Computed values

Mn at the Σ7 (0001) twist grain boundary in hcp Ru, substituting for Ru, 2.26 solute atoms per nm² by DFT (LDA) → μ(Mn solute) 2.29 μB
manganese substituted for silicon at the (011) twin boundary in MnP-structured NiSi, solute coverage 3.01 atoms/nm² by DFT (LDA) (remark: the solute's site lies off the boundary plane; the solute changed the boundary's structure) → μ(Mn solute) 3.50 μB